PH3 adsorbed on bare Cu(100), coverage 0.99 per nm², intact by vdW-DF2 → min. d(P–Cu), adsorbate P to surface Cu 2.35 Å